Compound	Symmetry	System	Functional	Remark	Result
Ti5S4	I4/m, #87	N substituting for S, on 1 of 12 sublattice sites	r2SCAN	-	ΔE_sub 1.1 eV
In7As5Sb2	I-4m2	-	r2SCAN	-	lattice parameter along the a axis 4.414 Å; lattice parameter c 43.62 Å
CaPtPdIn	F-43m, #216	Hf substituting for Ca, on 1 of 8 sublattice sites	r2SCAN	-	lattice parameter along the a axis 6.711 Å; avg. dopant–NN distance (8 neighbors) 2.735 Å; ΔV/V (per-atom volumes) -0.179 %
Cd3Hg2Se2Te3	Cm, #8	-	M08-SO	-	computed largest eigenvalue gap in the neighborhood of the Fermi level 2.375 eV; computed occupied-unoccupied gap 2.375 eV
La2Au3Cu	Pmm2, #25	neutral Cu vacancy defect, 24-atom supercell, referenced to the pure elements	PET-MAD-S 1.6 (machine-learned potential)	-	energy of formation 0.5 eV
Ti3RePd10Cu2	Pmmm, #47	-	PBEsol	-	net magnetic moment μ 0.2 μB/atom
NaP	P212121, #19	(001) slab, d_slab = 15.1 Å	r2SCAN+rVV10	doubtful: it includes the strain energy of another functional's geometry	surface energy γ 0.4 J/m^2
Rb4IrO4	I4/m, #87	-	MACE-MPA-0 (machine-learned potential)	not the ground state; without LO-TO splitting	highest-frequency Γ mode without LO–TO splitting 618 cm-1
MnPt3O8	R-3m, #166	-	GAM	not the ground state	largest local spin magnetic moment μ_spin 3.201 Bohr magnetons
Ag2In2GeO6	C2/m, #12	(110) slab, d_slab = 9.4 Å	HSE06	-	computed energy gap 1.9 eV
Mg2GeSiN4	Pmn21	-	PBEsol	doubtful	directionally averaged hole effective mass (harmonic mean) 1.373 mₑ
MgCe2Si2	P4/mbm	Zn substituting for Mg, 1 in 6	r2SCAN	-	total spin magnetic moment of the cell 9.493 Bohr magnetons; largest local spin magnetic moment μ_spin 0.720 Bohr magnetons